Computed values

Q: What does r²SCAN give for the (01-12) face of BiFTe [R-3m, #166]?
A: The specific surface energy is 0.27 J/m².

Task: estimate the r²SCAN result for the (111) face of titanium manganese iron silicide Ti7MnFe16Si8 [Fm-3m, #225].
Answer: specific surface energy 2.75 J/m²

Task: estimate the r²SCAN result for the (21-34) surface of Zn3Ti4N7 [R3].
Answer: specific surface energy 1.58 J/m²

Task: estimate the r²SCAN result for the (21-31) face of As4O9Pb3 [R3m, #160].
Answer: specific surface energy 0.39 J/m²

Q: What does r²SCAN give for the (031) surface of Hf2IrAl3 [Ama2]?
A: The specific surface energy is 2.06 J/m².

Task: estimate the r²SCAN result for the (0001) surface of DyTa7O19 [P-6c2].
Answer: specific surface energy 1.50 J/m²

Task: estimate the r²SCAN result for the (010) face of InMg2SbSe2 [Imm2, #44].
Answer: specific surface energy 0.42 J/m²

Task: estimate the r²SCAN result for the (10-11) face of tantalum copper gallium carbide Ta16CuGa7C4 [R3m, #160].
Answer: specific surface energy 2.32 J/m²